Simulation summary

Ba2O5Te (space group C2/c, No. 15) was studied in SevenNet-0 (machine-learned potential), where its softest optical mode frequency at q = 0 (negative if unstable) equals 35.62 cm^-1. Within LDA, B2 MgSc (space group Pm-3m, No. 221) ([110] axis strained uniaxially by -1%) is found to have a softest optical mode frequency at q = 0 (negative if unstable) of 276.1 cm^-1.